DFT results

| compound | system | theory | remark | Al 2p3/2 binding energy shift relative to the substrate peak [eV] | initial-state contribution to the substrate-referenced aluminum 2p3/2 binding-energy shift [eV] | final-state contribution to the Al 2p3/2 core-level shift relative to the substrate peak [eV] |
|---|---|---|---|---|---|---|
| pristine (0001) facet of α-phase Al2O3 | surface Al atom (bonded to 3 O, and to O of the adsorbate; 0.3 Å above the adsorbate-free surface's top heavy atom) beside intact adsorbed iPrOH, surface coverage 0.73 nm⁻² | r2SCAN ΔSCF on r2SCAN+rVV10 geometries | - | -0.13 | -0.55 | 0.42 |
| AlN(10-10) with 1 ML of NH2 on Al and 1 ML of H on N (1 ML = one per top-layer atom of that element) | surface Al atom (bonded to 4 N; 2.7 Å below the surface's top heavy atom; one of 6 alike) | r2SCAN ΔSCF on r2SCAN+rVV10 geometries | its lab check passed, but had no case like this | 0.15 | -0.05 | 0.20 |